CsYbI3 in Pnma by DFT (r2SCAN) -> enthalpy of formation -1.8 eV atom⁻¹
MnHf₂Te₂ in I4/mmm, no spin by r²SCAN+rVV10 -> enthalpy of formation -0.4 eV atom⁻¹
Ba₂BiSbO₆ in R3̄ by hybrid DFT (HSE06) -> enthalpy of formation -2.0 eV atom⁻¹
AgCl3 in R-3c by DFT (PBE) -> enthalpy of formation -0.2 eV atom⁻¹
CuP₂O₆ (copper(II) metaphosphate) in I4̄2d by DFT (r2SCAN) -> enthalpy of formation -1.9 eV atom⁻¹
N₂S₃Cl₂ (chlorothiodithiazyl chloride) in P2₁ by r²SCAN+D4 -> enthalpy of formation 0.2 eV atom⁻¹
Tl₂BaSnTe₄ in I4̄2m by r²SCAN+rVV10 -> enthalpy of formation -0.8 eV atom⁻¹
LaNi₃Si₂ in P6/mmm by DFT (r2SCAN) -> enthalpy of formation -0.6 eV atom⁻¹
CsAu₂TaTe₄ in P2 by DFT (r2SCAN) -> enthalpy of formation -0.5 eV atom⁻¹
CsLuO₂ in P6₃/mmc by r²SCAN+rVV10 -> enthalpy of formation -3.0 eV atom⁻¹
Cs₃Zr₂Cl₉ in P6₃/mmc by r²SCAN+rVV10 -> enthalpy of formation -2.3 eV atom⁻¹
W₂Mn₄BeB₂ in I4/mcm by DFT (r2SCAN) -> enthalpy of formation -0.2 eV atom⁻¹